Computed values

compound	space group	system	functional	remark	result
hexagonal GaN	-	Ni interstitial, charge +2, 2 unpaired electrons, no free-carrier scattering, 1e20 defects/cm³, averaged over directions	r2SCAN + T-matrix and Boltzmann transport	this method missed its lab check on dopants that give free carriers; the defect's scattering is probably a little low; leaves out scattering by the defect's spin or reorientation	κ_L (300 K, massless defect, IFC perturbation only) 127 W m-1 K-1
isolated Mo adatom at an W-alloyed close-packed step edge on Mo(110) (W in alternate edge sites)	-	-	r2SCAN+rVV10	the slab's magnetism may be an artefact; the added element's arrangement is assumed	minimum Mo distance at the step's foot 2.39 Å; q_Bader at the step foot -0.12 e; absolute value of the Hirshfeld magnetic moment at the step's foot 0.01 μB
gas-phase dissociation AsH2(OMe)⁻ → AsH2 + OCH3⁻	-	-	ωB97M-V//ωB97X-D3(BJ)	not checked against measurements; the ion is at best metastable	dissociation energy D_0 0.91 eV
a-InGaZnO4 (6.9 OH/nm²)	-	full inhibitor layer of aniline (bound by aniline + OH* → C6H6N* + H2O), 1.16 nm² cell, 4.3 molecules per nm²	r2SCAN+rVV10	this method missed its lab check on layers' densities and losses; one patch of a glass that a learned potential made; sensitive to the site; the slab has a lower form	mean ΔE_r per molecule -0.04 eV; reaction energy for reinstating the most weakly bound molecule in the layer 0.19 eV
ScSi(010) surface reaction cyclo[CH2CH2CH2CHCH](ad) → cyclo[CH2CH2CHCHCH](ad) + H(ad) (Sc/Si-terminated, axis convention c < a < b)	-	-	RPBE//rev-vdW-DF2	not checked against measurements; the program warned about an electronic state	reaction energy with each species adsorbed separately -0.18 eV
short-circuited capacitor of tetragonal P42/nmc Hf0.5Zr0.5O2(100) with Ti-terminated TiN(111) electrodes	-	8 cation planes thick, ordered alloy, clamped to the polar phase's lattice, pseudocubic indices, fourfold axis in the plane along the polar phase's long axis, rock-salt TiN strained to fit the film, abrupt single-domain model	TASK on r2SCAN+rVV10 geometries	not checked against measurements	magnitude of the out-of-plane electric field in the film 0.0 MV/cm
α-cristobalite SiO2(101) with 4.9 single silanols per nm²	-	reaction O-Hf(C5H5)(NMe2)2* + O3 → O-Hf(NMe2)2(C5H5O3)* (oxidant's insertion; following O-H* + HfCp(NMe2)3 → O-Hf(C5H5)(NMe2)2* + HNMe2; the grafted Hf is bonded to one O of the surface), 1.63 nm² cell	RPBE//r2SCAN+rVV10	not checked against measurements; a lower path may exist; a spin crossing wasn't calculated; one determinant describes ozone poorly	E_TS relative to separated reactants 0.42 eV; backward reaction barrier 0.37 eV
β-Si3N4(0001) slab carrying 6.0 OH and 6.0 NH surface groups per nm²	-	reaction C3H9Si* + H2 → C3H10Si + H* at a full inhibitor layer of (dimethylamino)trimethylsilane (bound by SiMe3(NMe2) + H* → SiC3H9* + C2H7N; 2.0 per nm²), 1.50 nm² cell, gas at 10 Pa	transition-state theory on ωB97M-V//r2SCAN+rVV10	r2SCAN+rVV10 missed its lab check on layers' densities and losses; the slab has a lower form	log10 of the net turnover frequency in s⁻¹ at 150 °C, neglecting competing reactions -30.5; log10 of the net turnover frequency in s⁻¹ at 250 °C, neglecting competing reactions -24.1; log10 of the net turnover frequency in s⁻¹ at 350 °C, neglecting competing reactions -19.8; log10 of the net turnover frequency in s⁻¹ at 450 °C, neglecting competing reactions -16.7
4H-CSi	-	defect pair of a B-for-Si substitution and the H interstitial, 4H polytype, charge 0, C3v symmetry, local vibrational mode: the highest of 3, mainly a stretch of C-H	r2SCAN meta-GGA	-	harm. freq. 3065 cm-1; harmonic vibrational frequency (96-site supercell, single k-point) 3070 cm-1; harmonic wavenumber with deuterium substituted for the hydrogen atom of the defect 2235 cm-1; ω_harm (one ¹²C → ¹³C, 1.09 Å from defect H) 3058 cm-1
Si	No. 227	in tension along [211], other stresses relaxed	r2SCAN meta-GGA	-	elastic strain energy per atom under a tensile strain of 15% 206.9 meV atom⁻¹; elastic strain energy per atom under a tensile strain of 17.5% 269.2 meV atom⁻¹; elastic strain energy per atom under a tensile strain of 20% 334.2 meV atom⁻¹; elastic strain energy per atom under a tensile strain of 22.5% 399.3 meV atom⁻¹; elastic strain energy per atom under a tensile strain of 25% 462.0 meV atom⁻¹
zincblende BN	-	Mg-for-B substitution, charge -1, no free-carrier scattering, 1e20 defects/cm³	PBEsol (partly with r2SCAN force constants) + T-matrix and Boltzmann transport	the same calculation in r2SCAN missed its lab check on dopants that give free carriers	average mass-only phonon-defect scattering rate at 3 THz 0.028 ns⁻¹; average mass-only phonon-defect scattering rate at 4 THz 0.096 ns⁻¹; average mass-only phonon-defect scattering rate at 6 THz 0.60 ns⁻¹; average mass-only phonon-defect scattering rate at 8 THz 2.6 ns⁻¹; average mass-only phonon-defect scattering rate at 12 THz 35 ns⁻¹; average mass-only phonon-defect scattering rate at 16 THz 63 ns⁻¹
unbroken, regular In-O bond in the vicinity of the a-SiO2-on-a-InGaZnO4 interface (model no. 2)	-	0.2 Å into the amorphous SiO2 from interface 2, total charge 0, reaction: In-O + H2O → In-OH + H-O	r2SCAN meta-GGA	one path at one site in one model; the bonds that change differ from those named; the reactants have a lower arrangement; not checked against measurements	energy of the initial state with respect to the neutral site plus free H2O 0.03 eV
gaseous TaF4(OtBu)⁻	-	doublet, anion of: (tert-butoxo)tetrafluorotantalum	ωB97X-D3(BJ)	-	zero-point energy correction 3.638 eV
interstitial hydrogen impurity just beneath the (111) face of iridium	-	the most weakly bound atom of an adsorbed layer of 15.5 H atoms/nm² (9 per cell), with the others left on the surface, most stable site up to 2.15 Å deep	rev-vdW-DF2	-	vibrational wavenumber of H in the frozen host (lowest of its three modes) 709 cm-1; H vibrational frequency (second highest of three modes, frozen lattice) 1006 cm-1; highest of the three vibrational frequencies of H (host atoms fixed) 1109 cm-1
nonpolar Pbcn phase of Hf0.5Zr0.5O2 with 6.25% cation-site La and 3.12% anion-site F substitution	-	stress-free, one quasi-random Hf15Zr15La2O62F2 cell	GGA-PBEsol	not checked against measurements	calculated band gap E_g (counting any defect levels) 4.47 eV
tungsten cobalt boride (W3CoB3)	No. 63	r2SCAN structure, axes a < b < c	HSE06 hybrid DFT	-	ρ₀λ product along a (constant mean free path approximation) 20.4 ×10⁻¹⁶ Ω m²; ρλ along the b axis at constant λ 28.5 ×10⁻¹⁶ Ω m²; ρ₀λ product along c (constant mean free path approximation) 14.7 ×10⁻¹⁶ Ω m²; ρλ product (constant mean free path, from the direction-averaged conductivity) 19.7 ×10⁻¹⁶ Ω m²
gaseous SiMe2(NiPr2)	-	name: (diisopropylamido)dimethylsilicon	binary-encounter-Bethe (BEB) theory on Hartree-Fock orbitals with an ωB97M-V threshold	not checked against measurements	peak total electron-impact ionisation cross-section 27.1 Å²; electron ionization (EI) cross-section peak energy 73 eV
amorphous Ta2O5 with 4.7 OH per nm²	-	reaction Ru(tmm)(CO)3 → Ru(tmm)(CO)2* + CO (Ru(tmm)(CO)3 = tricarbonyl(trimethylenemethane)ruthenium), 1.27 nm² cell	ωB97M-V//r2SCAN+rVV10	not checked against measurements; one patch of a glass that a learned potential made; the slab has a lower form	ΔE_rxn (separated reactants → adsorbed products) -0.01 eV; reaction energy from the separated reactants to the separated products 0.27 eV; by-product desorption energy 0.27 eV
TaCl3(NH2) → TaCl2(NH2) + Cl (gas phase)	-	-	PBE0-D3(BJ)//ωB97X-D3(BJ)	not checked against measurements; a ground state's spin is unsure	bond dissociation energy D_0 4.51 eV
clean (001) face of HfO2 in the monoclinic phase	-	O atom (in C2H5O; bonded to C, and to 2 Hf of the surface) of reacted EtOH (split into C2H5O (on Hf) and H (on O)), coverage 0.95 per nm²	r2SCAN+rVV10	the surface is metastable, as it has a lower form; other products may be lower	bond distance R(O–C) 1.44 Å; distance from O to the nearest surface Hf atom 2.06 Å; O-Hf bond length to surface (max) 2.20 Å; height h above the top non-H atom of the adsorbate-free slab 0.1 Å
the gas-phase dissociative electron attachment e⁻ + NiCl2(py) → NiCl(py)⁻ + Cl	-	py: pyridine	r2SCAN-D4//ωB97X-D3(BJ)	not checked against measurements	0 K thermochemical limit for the reaction 2.18 eV
gas-phase dissociative ionization e⁻ + Ir(MeCp)(C2H4) → Ir(C2H4) + MeCp⁺ + 2 e⁻	-	-	PBE0-D3(BJ)//ωB97X-D3(BJ)	not checked against measurements; a ground state's spin is unsure	0 K thermochemical limit for the reaction 11.83 eV
amorphous In-Ga-Zn-O (In:Ga:Zn = 3:2:1)	-	In atom (bonded to 5 O; 2.34 Å from the defect) at an O vacancy (charge +2; the missing O was bonded to 2 In and 1 Zn; nearest metals In at 2.3 Å, In at 2.6 Å, Zn at 2.8 Å, Ga at 2.9 Å and Ga at 3.4 Å)	HSE06 on r2SCAN geometries	such values missed their lab check, which had only other elements; a learned potential made the glass	indium-115 quadrupolar coupling C_Q 224 MHz
amorphous In-Ga-Zn oxide (In:Ga:Zn = 4:2:3)	-	O atom (bonded to 2 In and 2 Zn at 1.92 to 2.53 Å), defect-free, quenched sample 4	LAK on r2SCAN geometries	such values missed their lab check; a learned potential made the glass	¹⁷O QCC (C_Q) 3.20 MHz